Computed values

Crystal	Space group	Theory	Formation enthalpy [eV/atom]
PtRh₃	Pm-3m	PBEsol	-0.02